* IrSi on AlGaAs2(110): r²SCAN with HSE06 band edges (remark: this method failed a lab check: a barrier's change between two contacts on one III–V crystal; this method failed a lab check: a barrier's change between two nitrides or other such compounds on Si or Ge) n-type Schottky barrier 0.921 eV, p-type Schottky barrier 0.819 eV
* CdTe (001) with a Hf3Si2 overlayer: r²SCAN with HSE06 band edges (remark: this method failed a lab check: a barrier's change between two contacts on one III–V crystal; this method failed a lab check: a barrier's change between two nitrides or other such compounds on Si or Ge) n-type Schottky barrier 0.488 eV, p-type Schottky barrier 0.755 eV
* trigonal BaZnO2 (0001) contacted by cubic NdB6 (111): r²SCAN+rVV10 with HSE06 band edges (remark: this method failed a lab check: a barrier's change between two metals on one substrate; 4f levels left out) n-type Schottky barrier 0.464 eV, p-type Schottky barrier 3.52 eV
* Fm-3m Ag(111) on Ibam Ba2ZnBi2(010): r²SCAN+rVV10 with HSE06 band edges (remark: this method failed a lab check: a barrier's change between two metals on one substrate) n-type Schottky barrier 0.0959 eV, p-type Schottky barrier -0.0640 eV
* Cu (111) deposited on Li2O (111) (antifluorite structure): r²SCAN+rVV10 with HSE06 band edges n-type Schottky barrier 5.10 eV
* hexagonal CaIn2P2 (0001) contacted by hexagonal Ti2InN (0001): r²SCAN+rVV10 with HSE06 band edges (remark: this method failed a lab check: a barrier's change between two metals on one substrate) n-type Schottky barrier 1.19 eV, p-type Schottky barrier -0.0441 eV
* trigonal La2O2Se (0001) contacted by TiSi2 (010) (Fddd), coincidence cell 3: r²SCAN+rVV10 with HSE06 band edges (remark: this method failed a lab check: a barrier's change between two metals on one substrate) n-type Schottky barrier 0.929 eV, p-type Schottky barrier 2.33 eV
* monolayer MoSe2 on AuIn2(111): r²SCAN+rVV10 with HSE06 band edges (remark: this method failed a lab check: a barrier's change between two contacts, against spectra) n-type Schottky barrier 0.639 eV, p-type Schottky barrier 1.17 eV
* Im-3m Na(110) on Pbcn Rh2O3(001): r²SCAN+rVV10 with HSE06 band edges (remark: this method failed a lab check: a barrier's change between two metals on one substrate) n-type Schottky barrier 0.865 eV, p-type Schottky barrier 1.70 eV
* wolframite NiWO4 (120) contacted by δ-Ni2Si (001): r²SCAN+rVV10 with HSE06 band edges (remark: this method failed a lab check: a barrier's change between two metals on one substrate) n-type Schottky barrier 0.780 eV, p-type Schottky barrier 3.11 eV
* Fm-3m Co2MnSi(110) on I-42d ZnSnP2(110): r²SCAN+rVV10 with HSE06 band edges (remark: this method failed a lab check: a barrier's change between two metals on one substrate) n-type Schottky barrier 0.532 eV, p-type Schottky barrier 1.19 eV
* Cd(0001) on ZnF2(100) (rutile structure): r²SCAN+rVV10 with HSE06 band edges n-type Schottky barrier 0.337 eV
* Pm-3m ZrIr3(111) on Fdd2 PtF4(010), fit 2: r²SCAN+rVV10 with HSE06 band edges (remark: this method failed a lab check: a barrier's change between two metals on one substrate) n-type Schottky barrier 0.539 eV, p-type Schottky barrier 2.76 eV
* Cmcm ZrSi2(010) on Fm-3m Rb2TeCl6(100): r²SCAN+rVV10 with HSE06 band edges (remark: this method failed a lab check: a barrier's change between two metals on one substrate) n-type Schottky barrier 1.27 eV, p-type Schottky barrier 1.81 eV
* orthorhombic Bi2O2S (110) contacted by fcc Pt (111), coincidence cell 2: r²SCAN+rVV10 with HSE06 band edges (remark: this method failed a lab check: a barrier's change between two metals on one substrate) n-type Schottky barrier 0.237 eV, p-type Schottky barrier 1.10 eV
* cubic LiBr (100) contacted by cubic Ca (100): r²SCAN+rVV10 with HSE06 band edges (remark: this method failed a lab check: a barrier's change between two metals on one substrate) n-type Schottky barrier 1.39 eV, p-type Schottky barrier 4.75 eV
* tetragonal Ba2ZnN2 (110) contacted by monoclinic CuAl (11-2): r²SCAN+rVV10 with HSE06 band edges (remark: this method failed a lab check: a barrier's change between two metals on one substrate) n-type Schottky barrier 0.0322 eV, p-type Schottky barrier 1.15 eV
* tetragonal AgYTe2 (100) contacted by orthorhombic ZrGe2 (010): r²SCAN+rVV10 with HSE06 band edges (remark: this method failed a lab check: a barrier's change between two metals on one substrate) n-type Schottky barrier 0.854 eV, p-type Schottky barrier 0.583 eV
* tetragonal HfO2 (001) contacted by η′-Cu6Sn5 (001): r²SCAN+rVV10 with HSE06 band edges (remark: this method failed a lab check: a barrier's change between two metals on one substrate) n-type Schottky barrier 1.32 eV, p-type Schottky barrier 4.99 eV
* cubic GaSb (110) contacted by cubic LaRu2 (110): r²SCAN+rVV10 with HSE06 band edges (remark: this method failed a lab check: a barrier's change between two metals on one substrate) n-type Schottky barrier 0.571 eV, p-type Schottky barrier 0.0435 eV
* Pb(111) on Ti-ended PbTiO3(100) (tetragonal perovskite structure): r²SCAN+rVV10 with HSE06 band edges n-type Schottky barrier 0.796 eV
* HfC on CdZnTe2(001): r²SCAN with HSE06 band edges (remark: this method failed a lab check: a barrier's change between two contacts on one III–V crystal; this method failed a lab check: a barrier's change between two nitrides or other such compounds on Si or Ge) n-type Schottky barrier 0.693 eV, p-type Schottky barrier 0.784 eV
* Zr (0001) deposited on ThO2 (110) (fluorite structure): r²SCAN+rVV10 with HSE06 band edges n-type Schottky barrier 1.96 eV
* Pm-3m HoRh(110) on C2/m Ga4GeO8(201): r²SCAN+rVV10 with HSE06 band edges (remark: this method failed a lab check: a barrier's change between two metals on one substrate; 4f levels left out) n-type Schottky barrier 0.151 eV, p-type Schottky barrier 4.10 eV
* orthorhombic SiSe2 (010) contacted by hexagonal AuSn (10-10), coincidence cell 4: r²SCAN+rVV10 with HSE06 band edges (remark: this method failed a lab check: a barrier's change between two metals on one substrate) n-type Schottky barrier 0.731 eV, p-type Schottky barrier 1.93 eV
* In(101) on PbWO4(101) (scheelite structure): r²SCAN+rVV10 with HSE06 band edges n-type Schottky barrier 1.45 eV
* cubic K2PtCl6 (100) contacted by cubic TiN (100): r²SCAN+rVV10 with HSE06 band edges (remark: this method failed a lab check: a barrier's change between two metals on one substrate) n-type Schottky barrier 0.439 eV, p-type Schottky barrier 2.49 eV
* cubic BaSe (100) contacted by orthorhombic NiSi (001): r²SCAN+rVV10 with HSE06 band edges (remark: this method failed a lab check: a barrier's change between two metals on one substrate) n-type Schottky barrier 0.507 eV, p-type Schottky barrier 2.16 eV
* hexagonal LiO (10-10) contacted by tetragonal Co2B (101): r²SCAN+rVV10 with HSE06 band edges (remark: this method failed a lab check: a barrier's change between two metals on one substrate) n-type Schottky barrier 2.94 eV, p-type Schottky barrier 1.42 eV
* orthorhombic Sr3Sn2O7 (100) contacted by tetragonal MoO2 (100): r²SCAN+rVV10 with HSE06 band edges (remark: this method failed a lab check: a barrier's change between two metals on one substrate) n-type Schottky barrier 3.19 eV, p-type Schottky barrier 0.937 eV
* Fm-3m Ag(110) on P63/mmc MoTe2(0001), fit 2: r²SCAN+rVV10 with HSE06 band edges (remark: this method failed a lab check: a barrier's change between two metals on one substrate) n-type Schottky barrier 0.253 eV, p-type Schottky barrier 0.956 eV
* NiAl (110) deposited on CaF2 (111) (fluorite structure): r²SCAN+rVV10 with HSE06 band edges n-type Schottky barrier 3.26 eV